Simulation summary

We ran r2SCAN meta-GGA on trigonal Na₂PtC₂ (P3̄m1) and found that its strongest infrared line is 561 cm-1, its strongest infrared line's intensity is 287 km/mol, its total infrared intensity is 730 km/mol and its highest polar longitudinal frequency is 568 cm-1.
We ran r2SCAN+U and HSE06 on orthorhombic Ba₂FeInO₅ (Imma) and found that its electronic permittivity is 4.07, its ionic permittivity is 12.5, its refractive index is 2.02, its birefringence is 0.029, its reflectance below the gap is 0.114 and its electronic polarisability is 17.3 Å³ per formula unit.